B3 Cr2 [No. 63], -0.5% [010] uniaxial strain by DFT-r2SCAN -> density of states within about 0.2 eV of the Fermi level 0.592 states/eV per atom, energy relative to the unstrained cell 0.398 meV/atom, uniaxial stress, positive in tension -2.883 GPa
Nb4 Pd1 Pt5 [No. 123] by MS1 -> density of states within about 0.2 eV of the Fermi level 0.646 states/eV per atom
Heusler Co$_2$MnGa [No. 225] by PBEsol+SOC -> density of states within about 0.2 eV of the Fermi level 0.559 states/eV per atom, largest spin moment on one atom 2.661 μB, largest orbital moment on one atom, in size 0.017 μB; vs lab value: ordered moment 3 μB (L21, for Mn)
Al6 Co1 Cu3 [No. 156] by DFT-r2SCAN -> density of states within about 0.2 eV of the Fermi level 0.173 states/eV per atom